Sc2Al3N5 (Imm2)
functional: r2SCAN+SOC
remark: doubtful
conduction-band effective mass: 0.84 m₀

PbSnBa2O6 (R3)
functional: r²SCAN
static dielectric constant κ: 13.5

BaRhZn2 (R-3m)
functional: r2SCAN+SOC
remark: doubtful
mean magnitude of the group velocity on the Fermi surface: 4.027 10⁵ m/s

CuAu2Pt3 (P-3m1)
functional: GGA-PBEsol
atomic volume: 15.1 Å3/atom

BiHgLiF6 (P3)
functional: SCAN+rVV10
atomic volume: 12.0 Å3/atom

Ga4In2AsP3Sb2 (C2)
functional: optB88-vdW
atomic volume: 26.4 Å3/atom

Ga2ZrSi (P4/mmm)
functional: PET-MAD-S 1.6 (machine-learned potential)
formation energy per atom: -0.38 eV/atom

PbSn3Te4 (Pm-3m)
functional: HSE
calculated VBM–CBM gap: 0.26 eV

V3S5Se (Cm)
functional: rVV10
formation energy per atom: -0.93 eV/atom

Cu3Pt2Y (Imm2)
functional: GGA-PBEsol
remark: without LO-TO splitting
highest optical phonon frequency at Γ: 319 cm^-1

In3Al2As3Bi2 (R3m), on the lattice of In3Al2As3Sb2
functional: GGA-PBEsol
calculated VBM–CBM gap: 0.00 eV

Sr2Zn2In2Al3Ga (C2)
functional: rev-vdW-DF2
atomic volume: 23.1 Å3/atom

BiPd4In4Sb3 (P-43m)
functional: AM05
atomic volume: 22.6 Å3/atom

CaBaF4 (I4_1/amd)
functional: r2SCAN+rVV10+SOC
formation energy per atom: -4.20 eV/atom

Rh2SrP2 (P3_221)
functional: GGA-PBEsol
bulk modulus K: 128 GPa

RhPtMo2 (P4/mmm)
functional: r²SCAN
remark: doubtful
ab-plane electron-phonon resistivity at 300 K: 14.49 μΩ cm
phonon-limited electrical resistivity ρ_c at 300 K: 19.98 μΩ cm
electron-phonon coupling constant λ: 0.649
electronic mean free path at T = 300 K: 6.826 nm

Au2Pd4MnMgN2 (I4/mmm)
functional: r²SCAN
remark: not the ground state
atomic volume: 13.9 Å3/atom

Zn2AuBa (R3m)
functional: OFR2
atomic volume: 24.6 Å3/atom

ReNbTa2 (Fm-3m)
functional: r²SCAN
electron-phonon coupling constant λ: 0.408
electronic mean free path at T = 300 K: 9.329 nm

In2CO (I-42d)
functional: HISS
calculated min. direct gap: 1.431 eV

KCN (Pmmn), +2.25% shear strain between [001] and [100]
functional: GGA-PBEsol
static dielectric constant κ: 4.9
observed: unstrained KCN (cubic, Fm-3m): static permittivity = 6.2 (at 2 MHz)

ZnCd2MgS4 (P-42m)
functional: PET-OMat-S+D3(BJ) (machine-learned potential)
shear modulus (VRH average): 20.37 GPa
VRH-averaged elastic modulus E: 55.12 GPa
maximum zone-centre vibrational frequency of the computational cell: 349.3 cm^-1
enthalpy of mixing ΔH_mix from the P-43m end members Mg3ZnS4 and Cd3ZnS4: 1.017 meV per atom
Voigt-Reuss-Hill Poisson ratio ν_VRH: 0.353
longitudinal wave velocity of the polycrystalline aggregate: 4.726 km/s

Ni2ReTi3 (P4/mmm)
functional: MACE-MPA-0 (machine-learned potential)
bulk modulus K: 152 GPa

In2SrI4 (C2/m), -0.8% equibiaxial strain in (010)
functional: rev-vdW-DF2
atomic volume: 41.7 Å3/atom

NiBa2Si3 (Pmm2)
functional: SevenNet-l3i5 (machine-learned potential)
remark: without LO-TO splitting
highest optical phonon frequency at Γ: 315 cm^-1

ZrSeTe (F-43m)
functional: GGA-PBEsol
shear modulus (VRH average): 17.75 GPa
VRH-averaged elastic modulus E: 45.45 GPa
elastic tensor component C11: 53.77 GPa
elastic tensor component C12: 24.82 GPa
elastic tensor component C44: 20.35 GPa
Voigt-Reuss-Hill Poisson ratio ν_VRH: 0.280

Ag2RbFrTe2 (P-3m1), applied [11-20]–[1-100] shear of +3.38%
functional: HSE
remark: without LO-TO splitting
highest optical phonon frequency at Γ: 129 cm^-1

GaAlN2 (P4/mmm), -2% biaxial strain in the (100) plane
functional: GGA-PBEsol
total energy per atom referenced to zero strain: 14.63 meV per atom
mean in-plane stress σ_∥ (positive = tensile): -13.03 GPa

chalcopyrite silver aluminum diselenide
functional: vdW-DF-cx
formation energy per atom: -0.57 eV/atom

rocksalt magnesia, +3.6% equibiaxial strain in (110)
functional: BEEF-vdW
calculated VBM–CBM gap: 3.92 eV
observed: unstrained MgO (cubic, Fm-3m): band gap = 7.5 eV

tetragonal dimolybdenum nitride
functional: r²SCAN
ρ: 9.534 g/cm³
average nearest-neighbor distance ⟨d_NN⟩: 2.089 Å
a-axis length: 4.257 Å
unit-cell parameter c: 7.916 Å
mean Mo-site bond distance (CN = 3): 2.117 Å
observed: density = 9.3 g/cm³ (β, tetragonal), a = 4.21, c = 8.06 Å (tetragonal)

zinc silicon nitride (P3m1)
functional: DD-PBE0
calculated VBM–CBM gap: 2.12 eV